According to r2SCAN on HSE06 geometries, C on N's site next to a vacancy of B in BN (F-43m) (charge 0, spin 1, about C3v symmetry, nucleus: B with 4 N at 1.53 to 1.58 Å, 1.53 Å from the atom with the most spin, mean of 3 alike) has a net spin on the atom (in its Voronoi cell) of -0.008 electrons. According to LAK with a full core hole on r2SCAN geometries, an O atom (neighbours Ga at 1.81 Å (which has 4 O), Ga at 1.82 Å (4 O), Ga at 1.92 Å (3 O); 3.01 Å from the defect) at an O vacancy (charge 0; the missing O was bonded to 3 Ga; nearest metals Ga at 1.6 Å, Ga at 1.6 Å, Ga at 2.7 Å, Ga at 3.1 Å and Ga at 3.6 Å) in amorphous form of Ga2O3 (remark: such values missed their lab check; a learned potential made the glass) has a shift of the onset of the O K-edge absorption (relative to the same atom without the defect) of -0.45 eV and a shift of the centroid of the O K-edge absorption (relative to the same atom without the defect) of 0.13 eV.